- the gas-phase dissociation WO(NH2)2 → W(NH2)2 + O: ωB97M-V//ωB97X-D3(BJ) (remark: not checked against measurements; a ground state's spin is unsure) bond dissociation energy D_0 8.00 eV
- exchange reaction WOF4(g) + BH3(g) → WH(O)F3(g) + BH2F(g): transition-state theory with Eckart tunneling on ωB97M-V//ωB97X-D3(BJ) (remark: not checked against measurements; in ωB97M-V at 300 °C it's limited by collisions, so only an upper bound; overstated, as the saddle lies below the reactants; a second search found a slower path, over a saddle) log10(k∞/cm³ molecule⁻¹ s⁻¹) at 100 °C -9.2, log10(k∞/cm³ molecule⁻¹ s⁻¹) at 200 °C -9.2, log10(k∞/cm³ molecule⁻¹ s⁻¹) at 300 °C -9.4, log10(k∞/cm³ molecule⁻¹ s⁻¹) at 400 °C -9.6
- gas-phase dissociative electron attachment e⁻ + PH2(NHMe) → PH(NHMe)⁻ + H: CCSD(T)//ωB97X-D3(BJ) (remark: not checked against measurements) thermodynamic energy threshold E_thr at 0 K 2.51 eV
- the reaction Al(N(CH3)2)3* + Ti(N(CH3)2)2Cl2* → Al(N(CH3)2)3Cl* + Ti(N(CH3)2)2Cl* on Al-terminated Al3Ti(110): r²SCAN+rVV10//rev-vdW-DF2 (remark: the same calculation in rev-vdW-DF2 missed its lab check; close to its periodic image, so may depend on the cell's size; a much lower path may exist) activation energy relative to the separately adsorbed reactants 1.54 eV
- Ir(Me-amd)(CO) adsorbed on Al/Ir-terminated IrAl(110), Me-amd: N,N'-dimethylacetamidinate: optB88-vdW//rev-vdW-DF2 (remark: the same calculation in rev-vdW-DF2 missed its lab check) ΔE_form, energy zero set by solid Ir and CH4, NH3, H2O and H2 gases 4.46 eV
- clean NiSi(010) (Pnma setting, b the shortest axis), surface Ni atom (bonded to 4 Si, and to O of the adsorbate; level with the adsorbate-free surface's top heavy atom) beside reacted O3 (split into O (on Si) and 2 × O (on Ni and Si)), coverage 0.89 × 10¹⁴ cm⁻²: PBEsol ΔSCF on r²SCAN+rVV10 geometries (remark: its lab check passed, but had no case like this; the thin slab distorts; the surface is metastable, as it has a lower form; its calibration, in a metal, may not carry over; other products may be lower) BE(Ni 2p3/2) relative to the Fermi edge with single-line experimental calibration 852.53 eV
- dissociation of adsorbed B2 into 2 adsorbed B atoms on Ir(211): harmonic transition-state theory on RPBE//rev-vdW-DF2 (remark: the saddle has no imaginary mode on a rigid slab; the barrier may be too low, as DFT didn't follow the whole path) lg(k_fwd/s⁻¹) at 200 °C 10.6, lg(k_fwd/s⁻¹) at 300 °C 10.9, lg(k_fwd/s⁻¹) at 400 °C 11.2, lg(k_rev/s⁻¹) at 300 °C, site-normalised, unit coverages 0.7
- Zr3O (P6322), r2SCAN structure: PBEsol + Boltzmann transport with a constant mean free path (remark: not checked against measurements) three-axis average of the transverse orbital MR at a field-mean free path product of 100 T nm 1.2 %, three-axis average of the transverse orbital MR at a field-mean free path product of 1000 T nm 26 %, orbital magnetoresistance with field parallel to current (average of three axes, B times mean free path = 100 T nm) 0.59 %, orbital magnetoresistance with field parallel to current (average of three axes, B times mean free path = 1000 T nm) 9.9 %
- the 180° domain wall on (10-10) in wurtzite Al0.917Gd0.083N, the zigzag inversion boundary IDB*, one random arrangement of 216 sites: LDA on r²SCAN+rVV10 geometries (remark: not checked against measurements) domain wall energy density 194 mJ/m², mean domain-wall motion barrier (rigid planar wall, one step) 515 mJ/m²
- Si(100)-(2×1):Cl with Cl–Si–Si–Cl dimers, surface Si atom (bonded to 3 Si, and to C of the adsorbate; 1.9 Å below the adsorbate-free surface's top heavy atom) beside reacted GaMe3 (split into C2H6ClGa (with Cl from the slab, with no bond to the surface) and CH3 (on Si)), coverage 0.85 × 10¹⁴ cm⁻²: r²SCAN+rVV10 (remark: other products may be lower) minimum Si–Si bond length 2.36 Å, Si-Si bond length (max) 2.41 Å, silicon–carbon bond distance to the adsorbate 1.88 Å
- amorphous indium gallium oxide with an atomic In:Ga ratio of 1:1, Ga atom (bonded to 5 O; 3.71 Å from the defect) at an O vacancy holding one H (charge -1; as H on metal; the missing O was bonded to 1 In and 2 Ga; nearest metals Ga at 1.9 Å, Ga at 2.0 Å, In at 2.2 Å, In at 3.1 Å and Ga at 3.2 Å): HSE06 on r²SCAN geometries (remark: such values missed their lab check; a learned potential made the glass; it may ionize in a larger cell; metals trap two of the electrons, and in HSE06 such forms are almost never as stable as charge +1) ⁷¹Ga C_Q 17.9 MHz
- bcc Mo symmetric tilt Σ9 (114)/[1-10] GB with In solute, replacing molybdenum 1.5 Å from the grain-boundary plane, one solute atom for every 0.84 nm²: r2SCAN (remark: this method missed its lab check) solute binding energy relative to a substitutional site in bulk Mo, negative if bound -0.16 eV